With LAK, we obtain for MgZnTe2 (P3m1) (+1.5% biaxial strain in the (11-20) plane) an energy relative to the unstrained cell of 3.854 meV/atom and a mean in-plane stress, positive in tension of 1.141 GPa. Experiment gives SiC (3C, F-43m) a Debye temperature of 1200 K (quoted as acoustic-phonon Debye temperature, approximate). With GFN1-xTB (tight binding), we obtain for SiC (I212121) an elastic Debye temperature of 802.7 K. Calculations on orthorhombic SiS2 (+2.4% biaxial strain parallel to (001), zero out-of-plane strain) with HSE06@PBE yield a theoretical band gap of 3.82 eV. With PBEsol, we obtain for ordered Ge2.5Si0.5C (R3m) ((0001) in-plane biaxial strain of -2%) a density of states within about 0.2 eV of the Fermi level of 0.169 states/eV per atom. Calculations on ordered ZnS0.5Se0.5 (P-4m2) ((110) in-plane biaxial strain of +1.6%) with PBE yield a theoretical smallest direct gap of 1.366 eV. With r2SCAN, we obtain for IrNiGeSi (Pmc21) a lattice constant a of 3.416 Å, a lattice constant b of 5.971 Å, a lattice constant c of 5.409 Å, a density of 10.58 g/cm³, a mean distance to the nearest neighbour of 2.364 Å and a shortest distance from Ge to its first shell of neighbours of 2.356 Å. In experiments on unstrained HfV2 (Laves C15, Fd-3m), the density is 9.3 g/cm³. Calculations on cubic Laves phase HfV2 ((001) in-plane biaxial strain of +2%) with PBEsol yield a density of 9.840 g/cm³, a mean distance to the nearest neighbour of 2.666 Å, a shortest distance from V to its first shell of neighbours of 2.537 Å, a longest distance from V to its first shell of neighbours of 2.603 Å and a strain normal to the (001) plane of -3.213 %. With r2SCAN, we obtain for PdPt2Ni9 (P4/mmm) a net magnetic moment of 0.69 μB/atom. With PBEsol, we obtain for MnNiF4 (Cmmm) (remark: without LO-TO splitting) a highest zone-center phonon frequency of 440 cm-1. Calculations on In2GaAlN4 (I-4) (-1.5% biaxial strain in the (001) plane) with PBE+D3 yield an energy relative to the unstrained cell of 3.726 meV/atom and a mean in-plane stress, positive in tension of -3.044 GPa. Calculations on SnGeSi4 (P3m1) with r2SCAN yield a bulk modulus of 79 GPa. With PBE, we obtain for YSc2N3 (C2/m) ((100) in-plane biaxial strain of +3%) an energy relative to the unstrained cell of 27.28 meV/atom and a mean in-plane stress, positive in tension of 11.34 GPa.